ZrW2MoSe5S3 [Pm]
functional: HSE06+D3(BJ)
remark: doubtful: it includes the strain energy of another functional's geometry
excess enthalpy over a mechanical mixture of Pmm2 ZrW2MoS8 and Pmm2 ZrW2MoSe8: 13.12 meV/atom